* ordered Bi₂Se₀.₅S₀.₅Te₂ (space group C2/m), C2/m ordering, 100% unlike pairs: r²SCAN+D3(BJ) formation energy -0.30 eV/atom
* C₆H₈N₂Se₂ (space group P2₁/c): PBEsol+D3 volume 10.5 Å³/atom
* ordered Sn₀.₅Ge₀.₅S₀.₂₅Se₀.₇₅ (space group I4/mmm), pressure: 1 GPa: r²SCAN lattice constant a 5.741 Å, lattice constant c 11.53 Å, density 5.696 g/cm³, mean distance to the nearest neighbour 2.846 Å, shortest distance from S to its first shell of neighbours 2.805 Å, longest distance from S to its first shell of neighbours 2.870 Å
* WAlO₄ (space group C2/m): DFT-LDA (remark: doubtful) hole mass (harmonic mean over directions) 4.572 m_e
* rhombohedral boron nitride, pressure: 3 GPa: non-SCC DFTB+LJ (tight binding) mean electron effective mass 0.79 m_e
* AsTe₂ (space group R-3m): r²SCAN+D4 density of states within about 0.2 eV of the Fermi level 0.753 states/eV per atom
* NaHSe (sodium hydrogen selenide) (space group P4/nmm): r²SCAN+D3(BJ) formation energy -0.69 eV/atom; vs experimental value: NaHSe (phase not stated): formation enthalpy -27.8 kcal/mol, or -0.402 eV/atom (298 K)
* TiWMn₄ (space group P-3m1): GGA-PBEsol calculated band gap 0.00 eV
* ordered CrS₁.₅Se₀.₅ (space group P3m1), (0001) biaxial strain, ε = +1%: r²SCAN+D3(BJ) (remark: doubtful: the gap is so narrow that the bands may be crossed or inverted) calculated band gap 0.09 eV
* CeRu₂As₂ (space group I4/mmm): PBEsol+SOC calculated band gap 0.00 eV
* Pb₃Fe₂O₄Cl₂ (space group I4/mmm): DFT-LDA density of states within about 0.4 eV of the Fermi level 0.480 states/eV per atom, spin polarisation near the Fermi level -74.34 %, largest spin moment on one atom 3.035 μB
* D022-TiNi₃: GGA-PBEsol density of states within about 0.2 eV of the Fermi level 0.789 states/eV per atom, mean Fermi velocity 2.185 10⁵ m/s, energy relative to the P63/mmc structure 64.68 meV/atom